When CaLaPd₂As₂ (No. 164) (uniaxial strain ∥ [112̄0]: +3.6%) is calculated with vdW-DF-cx (remark: doubtful), the strain energy E_s is 9.475 meV atom⁻¹.